## triclinic C11H13NO3S (P-1)
r2SCAN+rVV10 results
size of the S NMR quadrupolar coupling C_Q: 7.82 MHz
frequency of the uppermost S NQR line: 3.94 MHz

## tetragonal Mg5Pd4Zn4 (I4/m)
r²SCAN results
size of the Zn NMR quadrupolar coupling C_Q: 13.8 MHz
frequency of the uppermost Zn NQR line: 3.95 MHz

## orthorhombic ordered Hf0.0625Zr0.875Ti0.0625 (Amm2)
r²SCAN results
size of the Ti NMR quadrupolar coupling C_Q: 3.61 MHz
frequency of the uppermost Ti NQR line: 0.694 MHz

## tetragonal GaPtRuTi (I-4m2)
r²SCAN results
size of the Ru NMR quadrupolar coupling C_Q: 52.6 MHz
frequency of the uppermost Ru NQR line: 15.8 MHz
V_zz(Ga): 0.45 ×10²¹ V/m²
Ga-site field-gradient asymmetry parameter: 0.00
size of the Ga NMR quadrupolar coupling C_Q: 1.87 MHz
frequency of the uppermost Ga NQR line: 0.936 MHz

## orthorhombic BaF4MoO (Pbcm)
r2SCAN+U results
size of the Mo NMR quadrupolar coupling C_Q: 4.26 MHz
frequency of the uppermost Mo NQR line: 1.17 MHz
V_zz(O): -2.70 ×10²¹ V/m²
O-site field-gradient asymmetry parameter: 0.76
size of the O NMR quadrupolar coupling C_Q: 1.67 MHz
frequency of the uppermost O NQR line: 0.459 MHz

## triclinic C21H15BrO (P-1)
r2SCAN+rVV10 results
size of the Br NMR quadrupolar coupling C_Q: 551 MHz
frequency of the uppermost Br NQR line: 276 MHz

## monoclinic CsLaSe4V (P21/m)
r2SCAN+rVV10 results
size of the La NMR quadrupolar coupling C_Q: 44.4 MHz
frequency of the uppermost La NQR line: 8.84 MHz
V_zz(V): -7.47 ×10²¹ V/m²
V-site field-gradient asymmetry parameter: 0.36
size of the V NMR quadrupolar coupling C_Q: 9.39 MHz
frequency of the uppermost V NQR line: 1.98 MHz

## orthorhombic Ni2O7SrTi2 (Fmm2)
r2SCAN+U results
size of the Ni NMR quadrupolar coupling C_Q: 12.0 MHz
frequency of the uppermost Ni NQR line: 5.99 MHz
V_zz(Ti): -3.25 ×10²¹ V/m²
Ti-site field-gradient asymmetry parameter: 0.51
size of the Ti NMR quadrupolar coupling C_Q: 19.4 MHz
frequency of the uppermost Ti NQR line: 4.04 MHz

## orthorhombic Br2Cl2Cs2Pd (Cmmm)
r2SCAN+rVV10 results
size of the Br NMR quadrupolar coupling C_Q: 284 MHz
frequency of the uppermost Br NQR line: 143 MHz
V_zz(Cl): 17.8 ×10²¹ V/m²
Cl-site field-gradient asymmetry parameter: 0.20
size of the Cl NMR quadrupolar coupling C_Q: 35.2 MHz
frequency of the uppermost Cl NQR line: 17.7 MHz

## hexagonal AsCTaTi (P63mc)
r²SCAN results
size of the Ta NMR quadrupolar coupling C_Q: 168 MHz
frequency of the uppermost Ta NQR line: 35.9 MHz
V_zz(C): 0.19 ×10²¹ V/m²
C-site field-gradient asymmetry parameter: 0.00
V_zz(As): -4.42 ×10²¹ V/m²
As-site field-gradient asymmetry parameter: 0.00

## Ti2Mn2CoRhGe2 (P-4m2)
r²SCAN results
size of the Ge NMR quadrupolar coupling C_Q: 3.65 MHz
frequency of the uppermost Ge NQR line: 0.558 MHz

## LaSc2S3 (P-3m1)
r²SCAN results
size of the Sc NMR quadrupolar coupling C_Q: 0.277 MHz
frequency of the uppermost Sc NQR line: 0.059 MHz